ordered InAlTe₂.₅S₀.₅ in No. 8 was studied in r2SCAN+D3(BJ), where its ρ_calc equals 5.129 g/cc, its average nearest-neighbour interatomic distance equals 2.601 Å, its cell parameter a equals 21.89 Å, its cell parameter along the b axis equals 4.109 Å, its c equals 6.884 Å and its lattice angle β of the conventional cell equals 94.26 °. Within r²SCAN, GeSn2C3 in P1 is found to have a ρ_calc of 5.141 g/cc, an average nearest-neighbour interatomic distance of 1.862 Å and an average nearest-neighbor distance around Sn (CN = 2) of 2.672 Å. Pd₈In in No. 139 was studied in r²SCAN, where its ρ_calc equals 11.62 g/cc, its average nearest-neighbour interatomic distance equals 2.775 Å, its cell parameter a equals 8.385 Å, its c equals 3.929 Å and its average nearest-neighbor distance around Pd (CN = 12) equals 2.788 Å. Within r²SCAN, Cs₆AgAuO₂ in No. 187 is found to have a ρ_calc of 4.801 g/cc, an average nearest-neighbour interatomic distance of 3.052 Å, a cell parameter a of 7.964 Å, a c of 7.143 Å, an average nearest-neighbor distance around Au (CN = 12) of 4.147 Å and an average nearest-neighbor distance around Ag (CN = 12) of 4.149 Å. Within r²SCAN, FeCu₄Se₄ in No. 121 is found to have a ρ_calc of 6.020 g/cc, an average nearest-neighbour interatomic distance of 2.398 Å, a cell parameter a of 5.563 Å, a c of 11.16 Å and an average nearest-neighbor distance around Se (CN = 5) of 2.415 Å. Within r²SCAN, ZrFePd4 in F-43m is found to have a ρ_calc of 9.695 g/cc, an average nearest-neighbour interatomic distance of 2.732 Å, a cell parameter a of 7.321 Å and an average nearest-neighbor distance around Pd (CN = 6) of 2.588 Å. Within HSE06+D3, Sb2Se3S in Cm is found to have a ρ_calc of 5.282 g/cc, an average nearest-neighbour interatomic distance of 2.456 Å, a cell parameter a of 16.05 Å, a cell parameter along the b axis of 4.009 Å, a c of 12.22 Å and a lattice angle β of the conventional cell of 125.0 °. Within r2SCAN+D3(BJ), digallium pentatelluride in No. 12 is found to have a ρ_calc of 5.746 g/cc, an average nearest-neighbour interatomic distance of 2.663 Å, a cell parameter a of 13.38 Å, a cell parameter along the b axis of 4.172 Å, a c of 9.969 Å and a lattice angle β of the conventional cell of 126.2 °. When Ga2Te5 (tetragonal, I4/m) is measured, the density is 5.85 g/cm³. Within GGA-PBEsol, InGaAl₄P₂As₄ in No. 12 is found to have a ρ_calc of 4.976 g/cc, an average nearest-neighbour interatomic distance of 2.571 Å, a cell parameter a of 6.361 Å, a cell parameter along the b axis of 11.49 Å, a c of 6.370 Å and a lattice angle β of the conventional cell of 110.3 °. W2Cu5Pt7Ni2 in I-42m was studied in GGA-PBEsol, where its ρ_calc equals 16.72 g/cc, its average nearest-neighbour interatomic distance equals 2.625 Å, its cell parameter a equals 5.350 Å, its c equals 15.05 Å, its average nearest-neighbor distance around Pt (CN = 12) equals 2.676 Å and its average nearest-neighbor distance around Cu (CN = 12) equals 2.663 Å. Ti2ZrMoS8 in C2/m was studied in r2SCAN+rVV10, where its ρ_calc equals 3.739 g/cc, its average nearest-neighbour interatomic distance equals 2.440 Å, its cell parameter a equals 11.57 Å, its cell parameter along the b axis equals 6.920 Å, its c equals 5.986 Å and its lattice angle β of the conventional cell equals 90.27 °. MgZn3C4N8 in R-3m was studied in HSE06, where its ρ_calc equals 3.657 g/cc, its average nearest-neighbour interatomic distance equals 1.463 Å, its cell parameter a equals 6.533 Å, its c equals 14.02 Å, its average nearest-neighbor distance around Mg (CN = 6) equals 2.190 Å and its average nearest-neighbor distance around Zn (CN = 6) equals 2.192 Å. Within GGA-PBEsol, K2Na2Ag2SbBi in Pm is found to have a ρ_calc of 4.596 g/cc, an average nearest-neighbour interatomic distance of 3.055 Å, a cell parameter a of 6.407 Å, a cell parameter along the b axis of 6.002 Å, a c of 6.449 Å and a lattice angle β of the conventional cell of 102.3 °. Ti₃Ni₃PtBi₄ in No. 8 was studied in HSE06, where its ρ_calc equals 10.14 g/cc, its average nearest-neighbour interatomic distance equals 2.555 Å, its cell parameter a equals 8.579 Å, its cell parameter along the b axis equals 8.615 Å, its c equals 7.322 Å and its lattice angle β of the conventional cell equals 125.2 °. HfNbRh₆ in No. 123 was studied in r²SCAN, where its ρ_calc equals 12.54 g/cc, its average nearest-neighbour interatomic distance equals 2.729 Å, its average nearest-neighbor distance around Nb (CN = 12) equals 2.737 Å and its average nearest-neighbor distance around Hf (CN = 12) equals 2.764 Å. BiAl₃O₆ in No. 5 was studied in GGA-PBEsol, where its ρ_calc equals 4.636 g/cc, its average nearest-neighbour interatomic distance equals 1.775 Å, its cell parameter a equals 9.119 Å, its cell parameter along the b axis equals 4.496 Å, its c equals 6.912 Å and its lattice angle β of the conventional cell equals 102.7 °.